First-principles data

Calculations on a neutral Pd-on-Al antisite in LaPd2Al3 (P6/mmm) (36-atom cell, from the pure elements) with r2SCAN yield an E_f of 0.07 eV.
Calculations on a neutral Re-on-Al antisite (site 5 of 6) in Al11Re4 (P-1) (Re-rich limit, 30-atom supercell) with MACE-MPA-0 (machine-learned potential) yield an E_f of 0.70 eV.
Calculations on neutral H at an interstitial site in AlMo2WN4 (P3m1) (32-atom supercell, elemental reference states) with HSE06 (remark: doubtful: it includes the strain energy of another functional's geometry) yield an E_f of -0.67 eV.
With LDA, we obtain for a neutral Pb monovacancy (next to 4 S and 2 Se) in ordered PbS0.75Se0.25 (P-1) (32-atom supercell, elemental reference states) (remark: doubtful: it includes the strain energy of another functional's geometry) an E_f of 2.32 eV.
Calculations on a neutral vanadium-on-W antisite (14-fold site) in W5V4 (I4/mmm) (W-rich limit, 27-atom supercell) with vdW-DF2 (remark: doubtful: it includes the strain energy of another functional's geometry) yield an E_f of -0.11 eV.
With PBEsol, we obtain for a neutral Ti-on-Fe antisite in Ti2FeRh2CuAl2 (P-4m2) (32-atom cell, from the pure elements) an E_f of 0.48 eV.
With HSE06, we obtain for a neutral Sc monovacancy (next to 2 Se) in Sc6Te2Se (C2/m) (27-atom supercell, elemental reference states) (remark: doubtful: it includes the strain energy of another functional's geometry) an E_f of 0.61 eV.
Calculations on a neutral Sn self-interstitial in SnCdAg2S2Se2 (C2) (32-atom supercell, elemental reference states) with TPSS (remark: doubtful: it includes the strain energy of another functional's geometry) yield an E_f of 0.84 eV.